r2SCAN-D4//ωB97X-D3(BJ) gives the gas-phase dissociation Nb(NtBu)Br2 → Nb(NtBu)Br + Br (remark: not checked against measurements) a bond dissociation energy (BDE) at 0 K of 4.37 eV.